compound; symmetry; functional; remark; result
gallium bismuth oxide GaBiO4; Cmmm; MACE-MPA-0 (machine-learned potential); without LO-TO splitting; highest optical phonon frequency at Γ 601 cm^-1
Ge7C; Cm; GGA-PBEsol; -; ΔE_f 0.3 eV per atom